Calculated properties

With vdW-DF-cx, we obtain for TaPt2 (#71) (remark: doubtful: it includes the strain energy of another functional's geometry) an energy of formation of -0.77 eV per atom.
Calculations on the (101) surface of Y5RhAu4 (P4/mmm) (10.3 Å film) with hybrid DFT (HSE06) yield a work function of 3.58 eV.
With PBEsol+SOC, we obtain for a (110)-oriented Cr5Ir surface (#123) (4.0 Å film) (remark: doubtful) a net moment of 0.26 μB per atom.
Calculations on a (010)-oriented MgNi5P2 surface (#71) (6.4 Å film) with BEEF-vdW yield a work function of 4.47 eV.
Calculations on Ag2Ga2TeSe3 (Fmm2) with AM05 yield an energy of mixing from AgGaTe2 and AgGaSe2 in the P-4m2 structure of 7.142 meV/atom.
Calculations on Ta5WC6 (#12) with MACE-MPA-0 (machine-learned potential) yield a bulk modulus of 388 GPa.
Calculations on Nb substituting for In in delafossite CuInO2 (R-3m) (1 in 7) with DFT (r2SCAN) (remark: doubtful: the moment doesn't fit the electron count, so bands are partly filled on this k-mesh) yield a calculated widest gap near the Fermi level of 0.731 eV and a calculated gap between filled and empty levels of 0.000 eV.
Calculations on Ag2PbBr4 (#12) with DFT-PBEsol yield a hole mass (harmonic mean over directions) of 1.637 m_e.
With DFT (r2SCAN), we obtain for the (11-20) surface of Sc4Au2CuGa (R-3m) (9.4 Å film) a mean distance to the nearest neighbour of 2.756 Å, a distance between the film's outermost nuclei of 7.367 Å and a shortest distance between two atoms of 2.691 Å.
With r2SCAN+D4, we obtain for the (010) surface of Cd2Hg3STe4 (Cm) (6.8 Å film) an ionization potential of 5.37 eV.
Calculations on Cd-site Au (Au_Cd) in CdAs2 (#98) (1 in 8) with DFT-PBEsol yield a substitution energy of 0.87 eV.
Calculations on CoSi (#12) with DFT (r2SCAN) yield a density of states within about 0.4 eV of the Fermi level of 0.510 states/eV per atom.